Calculated properties

formula & symmetry & method & calculated band gap [eV] \\
\hline
lutetium cobalt silicide Lu3Co2Si3 & Cmcm, #63 & DFT (r2SCAN) & 0.00 \\
TiIrP & F-43m & hybrid DFT (HSE06) & 1.83 \\
sodium zinc beryllium oxide Na2ZnBe2O4 & Cm, #8 & hybrid DFT (HSE06) & 3.19 \\
molybdenum sulfide Mo5S12 & P622, #177 & hybrid DFT (HSE06) & 0.92 \\